Simulation summary

crystal  symmetry  case  method  remark  result
MgZr2In  I4/mmm  (100) surface, 10.9 Å film  DFT-HSE06  -  vacuum work function 3.86 eV
D024 TiPd3  -  palladium-site manganese (Mn(Pd)) (site 2 of 2), site fraction 1/36  DFT-PBEsol  -  D(E) averaged from about 0.4 eV below to about 0.4 eV above EF 0.435 states/eV per atom; DOS spin polarization near EF -25.68 %; total spin moment ms of the cell 2.184 μ_B; largest atomic spin magnetic moment 2.946 μ_B
AuAlClBr3  -  nanosheet  HSEsol  doubtful  electron affinity (EA) 3.13 eV
AgAl4  I4/mmm  Pd substituting for Ag, 1 in 5  WC  doubtful  D(E) averaged from about 0.4 eV below to about 0.4 eV above EF 0.325 states/eV per atom
YScHf2P4  P2/m  Sb substituting for P (next to 3 Hf, 1 Sc and 2 Y), 1 in 16  r2SCAN+SOC  -  D(E) averaged from about 0.4 eV below to about 0.4 eV above EF 0.328 states/eV per atom
HfAuCuIn  F-43m, cubic  -  DFT-PBEsol  without LO-TO splitting  ω_max(Γ) 142 cm⁻¹
Cr3Si-type Mo3Si  -  molybdenum-site cobalt (Co(Mo)), site fraction 1/24  DFT (LDA)  doubtful: it includes the strain energy of another functional's geometry  energy of substitution 1.24 eV
Sr5Ag3  Fmmm, orthorhombic  neutral strontium vacancy (V(Sr)) (4-fold site), 32-atom supercell, Sr-rich conditions  AM05  doubtful: it includes the strain energy of another functional's geometry  formation enthalpy 1.52 eV